First-principles data

1. the gas-phase protolysis Sn(CH3)F3 + HF → SnF4 + CH4: ωB97X-D3(BJ) r(Sn–C) of the reacting bond in the first reactant 2.09 angstrom, Mayer bond order (MBO) of the reactive Sn–C bond in the first reactant 1.09, q$_{Hirshfeld}$(Sn) in the first reactant 0.82 e, length of the reacting H–F bond in the second reactant 0.93 angstrom, Mayer bond order of the reacting H-F bond in the second reactant 0.97